Simulation summary

formula, space group, system, observed, functional, result
MoTe4Br, -, sheet, -, SevenNet-0 (machine-learned potential), lowest optical phonon at the zone centre (negative if imaginary) 22.44 cm⁻¹
CrI3, -, "sheet, +1.5% biaxial strain in its plane", -, PBEsol, electron affinity 4.46 eV
Sn3SiC4, P-43m, +0.75% biaxial strain in the (001) plane, -, HSE06@PBE, computed band gap 2.28 eV
simple cubic germanium, -, -, "Ge (Fd-3m): longitudinal speed of sound = 5.32 km/s, transverse speed of sound = 3.1 km/s (293 K); Ge (diamond, Fd-3m): Debye temperature = 360 K (mean value)", GFN1-xTB (tight binding), longitudinal speed of sound in a polycrystal 4.720 km/s; transverse speed of sound in a polycrystal 2.154 km/s; elastic Debye temperature 266.7 K